Simulation summary

r²SCAN+rVV10 run on a single H adatom on bare WC(0001), ending in W finished: distance to the closest W atom at the transition state for the easiest surface hop = 1.89 Å, height h at the TS of the most favorable hop, above the top atom of the clean surface = 1.20 Å, Bader charge in the transition state (TS) of the easiest hop = -0.49 e, abs(μ_spin) on the adatom (Hirshfeld, easiest-hop saddle) = 0.00 Bohr magnetons
r²SCAN+rVV10 run on a single V adatom on W(100) (remark: the slab's magnetism may be an artefact) finished: distance to the closest W atom at the transition state for the easiest surface hop = 2.28 Å, height h at the TS of the most favorable hop, above the top atom of the clean surface = 1.11 Å, Bader charge in the transition state (TS) of the easiest hop = 0.48 e, abs(μ_spin) on the adatom (Hirshfeld, easiest-hop saddle) = 1.68 Bohr magnetons